Simulation summary

the Y-Ti-Ru compound YTiRu2 [P4/mmm] was studied in r2SCAN, where its average Bader volume of Y equals 13.9 Å³, its average Bader volume of Ti equals 9.7 Å³ and its average Bader volume of Ru equals 21.9 Å³.
Within r2SCAN, Pd6Ag3Sb (palladium silver antimonide) [P21/m] is found to have an average Bader volume of Pd of 16.3 Å³, an average Bader volume of Ag of 16.0 Å³ and an average Bader volume of Sb of 16.7 Å³.
Within r2SCAN, NbPd6Au5 [Cmmm] is found to have an average Bader volume of Nb of 12.5 Å³, an average Bader volume of Pd of 15.4 Å³ and an average Bader volume of Au of 17.6 Å³.
Within r2SCAN+rVV10, Ba3Al2As4 (barium aluminum arsenide) [C2/c] is found to have an average Bader volume of Ba of 28.9 Å³, an average Bader volume of Al of 8.1 Å³ and an average Bader volume of As of 41.2 Å³.
LaSbTe [P4/nmm] was studied in r2SCAN+rVV10, where its average Bader volume of La equals 22.5 Å³, its average Bader volume of Sb equals 32.0 Å³ and its average Bader volume of Te equals 38.7 Å³.
Within r2SCAN+U+rVV10, Tl2MoBr4Cl2 [C2/m] is found to have an average Bader volume of Tl of 30.2 Å³, an average Bader volume of Mo of 13.1 Å³, an average Bader volume of Br of 32.6 Å³ and an average Bader volume of Cl of 27.8 Å³.
Within r2SCAN+rVV10, NiFe2Te2 (nickel iron telluride) [Ibam] is found to have an average Bader volume of Ni of 11.7 Å³, an average Bader volume of Fe of 12.4 Å³ and an average Bader volume of Te of 32.2 Å³.
Within r2SCAN+rVV10, Tl2CuI3 (thallium copper iodide) [Pnnm] is found to have an average Bader volume of Tl of 30.4 Å³, an average Bader volume of Cu of 14.3 Å³ and an average Bader volume of I of 41.9 Å³.
Within r2SCAN, Fr2PdF4 [P4/mmm] is found to have an average Bader volume of Fr of 39.3 Å³, an average Bader volume of Pd of 20.3 Å³ and an average Bader volume of F of 16.0 Å³.
Within r2SCAN, the Sr-Cu-Zn compound Sr2Cu3Zn [Fmmm] is found to have an average Bader volume of Sr of 20.3 Å³, an average Bader volume of Cu of 24.1 Å³ and an average Bader volume of Zn of 24.4 Å³.
Within r2SCAN, Y2PtSe [R-3m] is found to have an average Bader volume of Y of 15.6 Å³, an average Bader volume of Pt of 34.0 Å³ and an average Bader volume of Se of 32.9 Å³.
CuHg2F8 (copper mercury fluoride) [C2/m] was studied in r2SCAN, where its average Bader volume of Cu equals 6.7 Å³, its average Bader volume of Hg equals 15.8 Å³ and its average Bader volume of F equals 13.0 Å³.
Within r2SCAN, U3B2C4 [Immm] is found to have an average Bader volume of U of 16.9 Å³, an average Bader volume of B of 5.4 Å³ and an average Bader volume of C of 12.1 Å³.
Within r2SCAN, TeSO4 [Cc] is found to have an average Bader volume of Te of 16.8 Å³, an average Bader volume of S of 12.6 Å³ and an average Bader volume of O of 15.3 Å³.
Within r2SCAN, FrCr5Se8 (francium chromium selenide) [C2/m] is found to have an average Bader volume of Fr of 37.3 Å³, an average Bader volume of Cr of 10.8 Å³ and an average Bader volume of Se of 28.2 Å³.
Nd5As4O12Cl3 [P2/c] was studied in r2SCAN, where its average Bader volume of Nd equals 16.6 Å³, its average Bader volume of As equals 15.6 Å³, its average Bader volume of O equals 13.5 Å³ and its average Bader volume of Cl equals 28.3 Å³.
the Sc-Pd-Ag compound ScPd9Ag2 [P4/mmm] was studied in r2SCAN, where its average Bader volume of Sc equals 9.7 Å³, its average Bader volume of Pd equals 16.3 Å³ and its average Bader volume of Ag equals 15.0 Å³.
Within r2SCAN, TlIrF6 [R-3] is found to have an average Bader volume of Tl of 27.7 Å³, an average Bader volume of Ir of 10.8 Å³ and an average Bader volume of F of 14.3 Å³.
Within r2SCAN, the Sc-Ni-Cu compound Sc2NiCu6 [C2/m] is found to have an average Bader volume of Sc of 10.2 Å³, an average Bader volume of Ni of 14.9 Å³ and an average Bader volume of Cu of 14.2 Å³.
TlAlSn2F8 (thallium aluminum tin fluoride) [P-1] was studied in r2SCAN, where its average Bader volume of Tl equals 30.5 Å³, its average Bader volume of Al equals 3.0 Å³, its average Bader volume of Sn equals 23.4 Å³ and its average Bader volume of F equals 14.2 Å³.
Mg6ZnCrO8 (magnesium zinc chromium oxide) [P4/mmm] was studied in r2SCAN+U, where its average Bader volume of Mg equals 4.5 Å³, its average Bader volume of Zn equals 8.6 Å³, its average Bader volume of Cr equals 9.0 Å³ and its average Bader volume of O equals 13.5 Å³.
Within r2SCAN, LaY3B24 (lanthanum yttrium boride) [P4/mmm] is found to have an average Bader volume of La of 19.4 Å³, an average Bader volume of Y of 15.2 Å³ and an average Bader volume of B of 8.8 Å³.
C18H12O4S4 [P-1] was studied in r2SCAN+rVV10, where its average Bader volume of C equals 9.8 Å³, its average Bader volume of H equals 5.8 Å³, its average Bader volume of O equals 15.4 Å³ and its average Bader volume of S equals 24.0 Å³.
AuSc6S4 [Cmcm] was studied in r2SCAN, where its average Bader volume of Au equals 37.1 Å³, its average Bader volume of Sc equals 12.1 Å³ and its average Bader volume of S equals 24.6 Å³.
Within r2SCAN+U, Ba2CrSnO6 (barium chromium tin oxide) [I4/mmm] is found to have an average Bader volume of Ba of 20.5 Å³, an average Bader volume of Cr of 7.0 Å³, an average Bader volume of Sn of 9.6 Å³ and an average Bader volume of O of 12.2 Å³.
Within r2SCAN, Ca7KSi3O12F3 [P31c] is found to have an average Bader volume of K of 17.1 Å³, an average Bader volume of Ca of 11.7 Å³, an average Bader volume of Si of 2.8 Å³, an average Bader volume of O of 15.6 Å³ and an average Bader volume of F of 13.0 Å³.
Within r2SCAN+U, ZnMnSn2O6 [R3] is found to have an average Bader volume of Zn of 9.5 Å³, an average Bader volume of Mn of 10.3 Å³, an average Bader volume of Sn of 10.2 Å³ and an average Bader volume of O of 12.9 Å³.
calcium ferrite [Cmcm] was studied in r2SCAN+U, where its average Bader volume of Ca equals 10.7 Å³, its average Bader volume of Fe equals 7.7 Å³ and its average Bader volume of O equals 12.2 Å³.
Within r2SCAN, Pr5Sn4 [Pnma] is found to have an average Bader volume of Pr of 24.7 Å³ and an average Bader volume of Sn of 41.3 Å³.
the V-Mo-Pt compound VMoPt2 [Cmmm] was studied in r2SCAN, where its average Bader volume of V equals 9.9 Å³, its average Bader volume of Mo equals 13.4 Å³ and its average Bader volume of Pt equals 17.9 Å³.
HfZr2Pd4Sb4 (hafnium zirconium palladium antimonide) [Pm] was studied in r2SCAN, where its average Bader volume of Hf equals 15.5 Å³, its average Bader volume of Zr equals 15.3 Å³, its average Bader volume of Pd equals 19.9 Å³ and its average Bader volume of Sb equals 26.1 Å³.
K4HI2Cl [P2/m] was studied in r2SCAN+rVV10, where its average Bader volume of K equals 23.3 Å³, its average Bader volume of H equals 28.4 Å³, its average Bader volume of I equals 58.1 Å³ and its average Bader volume of Cl equals 40.3 Å³.